Zr₃Pd₂Ni₂P₄ (space group #6) / HSEsol / calculated E_gap: 0.0 eV
BaSrAl₄Ge₄ (space group #65), under +3% shear between [100] and [001] / r2SCAN meta-GGA (remark: doubtful: it relaxed to a cell whose proportions differ from the given one's by over 8%) / calculated E_gap: 0.0 eV